DFT results

crystal; space group; functional; computed electronic band gap [eV]
SrAu2Sn2; P4/nmm; DFT-r2SCAN; 0.00